Calculated properties

formula & case & theory & remark & formation energy (charge +2) [eV] & formation energy (charge +1) [eV] & formation energy (charge 0) [eV] & formation energy (charge -1) [eV] \\
\hline
amorphous Si2N2O & Mo on Si's site, mean over sites, Fermi level at the valence band's top, against bcc Mo and Si & r2SCAN & the same calculation in HSE06 failed its lab check in oxides; a learned potential made the glass & 3.65 & 3.43 & 4.52 & 7.17 \\